Computed values

PBEsol on r2SCAN geometries run on pristine Mo(110) after an uptake of 3.6 N atoms nm⁻², recoil ejection of MoN from the surface, kick along the outward normal to the group MoN as a whole with ligands that it shared with its neighbours, which has 10 Mo-Mo and 2 N-Mo bonds to the surface and whose Mo lies 1.08 Å below the highest atom, 0.84 nm² cell at 0 K (remark: the same calculation in r2SCAN missed its lab check on differences between elements' cohesive energies) finished: energy required to fully detach neutral MoN without re-optimisation of either fragment = 12.05 eV
rev-vdW-DF2 run on bare Pt(111), ordered monolayer of the phosphonic acid C4H11O3P (R-PO(OH)2 → RPO3H* + ½ H2, R = butyl), 3.75 molecules per nm², 1 per cell (remark: not checked against measurements) finished: energy of reaction per attached molecule starting from the unfunctionalised substrate and the gas (negative if downhill) = -1.11 eV, area-normalised energy of reaction between the uncoated substrate and the vapour (negative when exothermic) = -4.1 eV/nm², bare-substrate work function = 5.99 eV
rev-vdW-DF2 run on the reaction Si3H8* + Cl* → SiH3SiH2SiH2* + HCl* on Si-terminated MnP-type RhSi(011) (axes b < a < c) precovered with 7.6 Cl per nm², 1.58 nm² cell (remark: this method missed its lab check on clean surfaces' barriers; the layer rearranges into a higher form than its reference, and a lower one may exist; it binds differently on the clean surface; the clean surface's value is doubtful) finished: difference in gas-referenced transition-state energy between the covered and clean surfaces (covered − clean) = 1.51 eV
GGA-PBEsol run on adsorbed Ru monomer on clean HfO2(-111) (monoclinic phase) (remark: the same calculation in r2SCAN+rVV10 missed its lab check on metal adatoms; the adatom is metastable, as it's lower once it enters or rearranges the surface) finished: adsorption energy relative to the free atom (negative = bound) = -3.633 eV
r2SCAN+rVV10//rev-vdW-DF2 run on the reaction Ni(tmeda)Cl2(g) + 8/3 SiH3CH3(g) → NiSi2(s) + tmeda(g) + 2/3 SiHCl3(g) + 4/3 C2H4(g) + 5 H2(g), tmeda: tetramethylethylenediamine (remark: this method missed its lab check, putting depositions too far uphill) finished: electronic contribution to the reaction energy = 1.09 eV, Gibbs free energy change at 200 °C for gaseous reactants and products each at 1 bar = -1.85 eV, Gibbs free energy change at 300 °C for gaseous reactants and products each at 1 bar = -2.36 eV, Gibbs free energy change at 400 °C for gaseous reactants and products each at 1 bar = -2.87 eV
PW6B95-D3(BJ)//ωB97X-D3(BJ) run on an intermediate of the gas-phase ligand exchange IrF6 + Al(N(CH3)2)3 → Ir(N(CH3)2)F5 + Al(N(CH3)2)2F, quartet, whose only reacting bonds are the old Al-N and the new Al-F (remark: not checked against measurements; spin-contaminated; strong spin-orbit coupling is left out) finished: enthalpy change from the free reactants at 298 K = -449.2 kJ mol⁻¹
optB88-vdW//rev-vdW-DF2 run on reaction Ti(CH3CH(CH3)O)4* → Ti(CH3CH(CH3)O)3(CH3C(CH3)O)* + H* on Si-terminated C54-TiSi2(111) precovered with 7.7 CH3 per nm², surface cell area 1.82 nm² (remark: the same calculation in rev-vdW-DF2 missed its lab check on clean surfaces' barriers; the surface itself rearranges; an adsorbed state may be short-lived; a lower path may have been missed) finished: energy barrier for the surface reaction from the adsorbed initial state = 2.13 eV
DD-r2SCAN run on Cu2O (Pn-3m), Cl on O's site next to Mg on Cu's site, in its lowest form at each charge (remark: the supercell may bias an open shell's anisotropy; not checked against measurements) finished: (dE_f/dε_∥)_min over orientations, (001) biaxial strain, tension positive, q = -1, EF = E_VBM = -91 meV/%, maximum dE_f/dε over defect orientations for biaxial tensile strain in the (001) plane, q = -1, EF at the VBM = 92 meV/%, dE_f/dε for uniaxial stress ∥ [110] (ε > 0 in tension, q = -1, EF = E_VBM, min. over orientations) = -38 meV/%, strain coefficient of the formation energy (tension positive) for uniaxial loading along [110] with free lateral relaxation, most positive over orientations, charge -1, Fermi level at EV = 39 meV/%